[DFT (PBEsol)] L10 PdZn: electron-phonon resistivity at 300 K = 3.6 μΩ cm
[r2SCAN meta-GGA] B5 C1 Mg3 [#187]: magnetization M = 0.00 μB/atom